La5Cu2Ag (I4/mcm) | DFT-r2SCAN | partial DOS of La 5d states at E$_F$ per eV and La atom: 1.29 | partial DOS of La 4f states at E$_F$ per eV and La atom: 0.13 | partial DOS of Cu 3d states at E$_F$ per eV and Cu atom: 0.11 | partial DOS of Ag 4d states at E$_F$ per eV and Ag atom: 0.066
TiMo (Amm2) | DFT-r2SCAN | partial DOS of Ti 3d states at E$_F$ per eV and Ti atom: 1.01 | partial DOS of Mo 4d states at E$_F$ per eV and Mo atom: 0.58
CaIrPt (Imma) | DFT-r2SCAN | partial DOS of Ca 3d states at E$_F$ per eV and Ca atom: 0.093 | partial DOS of Ir 5d states at E$_F$ per eV and Ir atom: 0.90 | partial DOS of Pt 5d states at E$_F$ per eV and Pt atom: 0.34
titanium rhodium palladium germanide (TiRhPdGe) (I$\bar{4}$m2) | DFT-r2SCAN | partial DOS of Ti 3d states at E$_F$ per eV and Ti atom: 0.94 | partial DOS of Rh 4d states at E$_F$ per eV and Rh atom: 0.76 | partial DOS of Pd 4d states at E$_F$ per eV and Pd atom: 0.43 | partial DOS of Ge 4s states at E$_F$ per eV and Ge atom: 0.018 | partial DOS of Ge 4p states at E$_F$ per eV and Ge atom: 0.41
U-Ir-Al compound UIrAl (P$\bar{6}$2m) | DFT-r2SCAN | partial DOS of U 6d states at E$_F$ per eV and U atom: 0.26 | partial DOS of U 5f states at E$_F$ per eV and U atom: 1.20 | partial DOS of Ir 5d states at E$_F$ per eV and Ir atom: 0.11 | partial DOS of Al 3p states at E$_F$ per eV and Al atom: 0.13
B1 Rh4 Si1 (C2/c) | DFT-r2SCAN | partial DOS of Rh 4d states at E$_F$ per eV and Rh atom: 0.73 | partial DOS of Si 3p states at E$_F$ per eV and Si atom: 0.079 | partial DOS of B 2p states at E$_F$ per eV and B atom: 0.081
La-Ag-Au compound La$_2$AgAu$_2$ (P4/mbm) | DFT-r2SCAN | partial DOS of La 5d states at E$_F$ per eV and La atom: 1.28 | partial DOS of La 4f states at E$_F$ per eV and La atom: 0.15 | partial DOS of Ag 4d states at E$_F$ per eV and Ag atom: 0.045 | partial DOS of Au 5d states at E$_F$ per eV and Au atom: 0.060
TaPt9Cu2 (P4/mmm) | DFT-r2SCAN | partial DOS of Ta 5d states at E$_F$ per eV and Ta atom: 0.77 | partial DOS of Pt 5d states at E$_F$ per eV and Pt atom: 0.99 | partial DOS of Cu 3d states at E$_F$ per eV and Cu atom: 0.52
Mg-Cu-Al compound MgCu$_5$Al$_7$ (Imm2) | DFT-r2SCAN | partial DOS of Cu 3d states at E$_F$ per eV and Cu atom: 0.075 | partial DOS of Al 3p states at E$_F$ per eV and Al atom: 0.25
Sr3Ce2UP6 (C2/m, no. 12) | r²SCAN+rVV10 | partial DOS of Sr 4d states at E$_F$ per eV and Sr atom: 0.024 | partial DOS of Ce 5d states at E$_F$ per eV and Ce atom: 0.019 | partial DOS of Ce 4f states at E$_F$ per eV and Ce atom: 5.18 | partial DOS of U 6d states at E$_F$ per eV and U atom: 0.015 | partial DOS of U 5f states at E$_F$ per eV and U atom: 0.055 | partial DOS of P 3p states at E$_F$ per eV and P atom: 0.010
TiPd2Pt3 (Cmmm) | DFT-r2SCAN | partial DOS of Ti 3d states at E$_F$ per eV and Ti atom: 0.44 | partial DOS of Pd 4d states at E$_F$ per eV and Pd atom: 0.57 | partial DOS of Pt 5d states at E$_F$ per eV and Pt atom: 0.59
strontium iridium germanide (Sr$_3$Ir$_2$Ge$_4$) (C2/m) | DFT-r2SCAN | partial DOS of Sr 4d states at E$_F$ per eV and Sr atom: 0.25 | partial DOS of Ir 5d states at E$_F$ per eV and Ir atom: 0.52 | partial DOS of Ge 4s states at E$_F$ per eV and Ge atom: 0.038 | partial DOS of Ge 4p states at E$_F$ per eV and Ge atom: 0.38
zirconium gold boride (Zr$_5$Au$_3$B) (P6$_3$/mcm) | DFT-r2SCAN | partial DOS of Zr 4d states at E$_F$ per eV and Zr atom: 1.13 | partial DOS of Au 5d states at E$_F$ per eV and Au atom: 0.17 | partial DOS of B 2p states at E$_F$ per eV and B atom: 0.13
potassium platinum germanide (KPt$_5$Ge$_2$) (Immm) | DFT-r2SCAN | partial DOS of Pt 5d states at E$_F$ per eV and Pt atom: 0.32 | partial DOS of Ge 4s states at E$_F$ per eV and Ge atom: 0.048 | partial DOS of Ge 4p states at E$_F$ per eV and Ge atom: 0.43
Y2Ru3Ga4 (Fmmm) | DFT-r2SCAN | partial DOS of Y 4d states at E$_F$ per eV and Y atom: 0.43 | partial DOS of Ru 4d states at E$_F$ per eV and Ru atom: 0.82 | partial DOS of Ga 4s states at E$_F$ per eV and Ga atom: 0.047 | partial DOS of Ga 4p states at E$_F$ per eV and Ga atom: 0.31
MgZnAl6 (Amm2) | DFT-r2SCAN | partial DOS of Zn 3d states at E$_F$ per eV and Zn atom: 0.016 | partial DOS of Al 3p states at E$_F$ per eV and Al atom: 0.29
bismuth iodide (Bi$_4$I) (C2/m) | r²SCAN+rVV10 | partial DOS of Bi 6s states at E$_F$ per eV and Bi atom: 0.031 | partial DOS of Bi 6p states at E$_F$ per eV and Bi atom: 0.27 | partial DOS of I 5p states at E$_F$ per eV and I atom: 0.16
Zr2Pd3Zn (P4mm) | DFT-r2SCAN | partial DOS of Zr 4d states at E$_F$ per eV and Zr atom: 0.81 | partial DOS of Pd 4d states at E$_F$ per eV and Pd atom: 0.14 | partial DOS of Zn 3d states at E$_F$ per eV and Zn atom: 0.010
Sc3RhInAl2Ge2 (Amm2) | DFT-r2SCAN | partial DOS of Sc 3d states at E$_F$ per eV and Sc atom: 0.60 | partial DOS of Rh 4d states at E$_F$ per eV and Rh atom: 0.26 | partial DOS of In 5s states at E$_F$ per eV and In atom: 0.012 | partial DOS of In 5p states at E$_F$ per eV and In atom: 0.19 | partial DOS of Al 3p states at E$_F$ per eV and Al atom: 0.15 | partial DOS of Ge 4s states at E$_F$ per eV and Ge atom: 0.014
TiAu3Zn2 (P4/mmm) | DFT-r2SCAN | partial DOS of Ti 3d states at E$_F$ per eV and Ti atom: 1.24 | partial DOS of Au 5d states at E$_F$ per eV and Au atom: 0.085 | partial DOS of Zn 3d states at E$_F$ per eV and Zn atom: 0.005
silver palladium molybdenum oxide (AgPdMoO$_5$) (C2/c) | DFT-r2SCAN | partial DOS of Ag 4d states at E$_F$ per eV and Ag atom: 0.59 | partial DOS of Pd 4d states at E$_F$ per eV and Pd atom: 0.55 | partial DOS of Mo 4d states at E$_F$ per eV and Mo atom: 0.042 | partial DOS of O 2p states at E$_F$ per eV and O atom: 0.16
Hf-Fe-In compound HfFeIn$_5$ (P4/mmm) | DFT-r2SCAN | partial DOS of Hf 5d states at E$_F$ per eV and Hf atom: 0.65 | partial DOS of Fe 3d states at E$_F$ per eV and Fe atom: 0.86 | partial DOS of In 5s states at E$_F$ per eV and In atom: 0.048 | partial DOS of In 5p states at E$_F$ per eV and In atom: 0.19
C2 Fe2 La2 N1 (C2/m) | DFT-r2SCAN | partial DOS of La 5d states at E$_F$ per eV and La atom: 0.22 | partial DOS of La 4f states at E$_F$ per eV and La atom: 0.061 | partial DOS of Fe 3d states at E$_F$ per eV and Fe atom: 0.40 | partial DOS of C 2p states at E$_F$ per eV and C atom: 0.14 | partial DOS of N 2p states at E$_F$ per eV and N atom: 0.076
Zr2S3 (R-3) | DFT-r2SCAN | partial DOS of Zr 4d states at E$_F$ per eV and Zr atom: 0.81 | partial DOS of S 3p states at E$_F$ per eV and S atom: 0.084
As1 Sb2 Te3 Y6 (C2/m) | r²SCAN+rVV10 | partial DOS of Te 5p states at E$_F$ per eV and Te atom: 0.071
Ca-Mg-Ir compound CaMgIr (P$\bar{6}$2m) | DFT-r2SCAN | partial DOS of Ca 3d states at E$_F$ per eV and Ca atom: 0.27 | partial DOS of Ir 5d states at E$_F$ per eV and Ir atom: 0.41
C14 Laves phase TaCo$_2$ | DFT-r2SCAN | partial DOS of Ta 5d states at E$_F$ per eV and Ta atom: 1.34 | partial DOS of Co 3d states at E$_F$ per eV and Co atom: 0.87
lanthanum ruthenium silicide (LaRuSi$_2$) (P2$_1$/m) | DFT-r2SCAN | partial DOS of La 5d states at E$_F$ per eV and La atom: 0.51 | partial DOS of La 4f states at E$_F$ per eV and La atom: 0.082 | partial DOS of Ru 4d states at E$_F$ per eV and Ru atom: 0.47 | partial DOS of Si 3p states at E$_F$ per eV and Si atom: 0.23
yttrium iridium boride (Y$_2$Ir$_6$B) (Fm$\bar{3}$m) | DFT-r2SCAN | partial DOS of Y 4d states at E$_F$ per eV and Y atom: 0.18 | partial DOS of Ir 5d states at E$_F$ per eV and Ir atom: 0.44 | partial DOS of B 2p states at E$_F$ per eV and B atom: 0.11
LaPdP (P63/mmc) | DFT-r2SCAN | partial DOS of La 5d states at E$_F$ per eV and La atom: 0.27 | partial DOS of La 4f states at E$_F$ per eV and La atom: 0.026 | partial DOS of Pd 4d states at E$_F$ per eV and Pd atom: 0.043 | partial DOS of P 3p states at E$_F$ per eV and P atom: 0.071
niobium nickel aluminum germanide (Nb$_3$NiAl$_3$Ge$_2$) (P$\bar{6}$2m) | DFT-r2SCAN | partial DOS of Nb 4d states at E$_F$ per eV and Nb atom: 0.60 | partial DOS of Ni 3d states at E$_F$ per eV and Ni atom: 0.17 | partial DOS of Al 3p states at E$_F$ per eV and Al atom: 0.077 | partial DOS of Ge 4s states at E$_F$ per eV and Ge atom: 0.003 | partial DOS of Ge 4p states at E$_F$ per eV and Ge atom: 0.025
platinum rhodium sulfide (Pt$_2$RhS$_6$) (C2/m) | r²SCAN+rVV10 | partial DOS of Pt 5d states at E$_F$ per eV and Pt atom: 0.15 | partial DOS of Rh 4d states at E$_F$ per eV and Rh atom: 0.58 | partial DOS of S 3p states at E$_F$ per eV and S atom: 0.37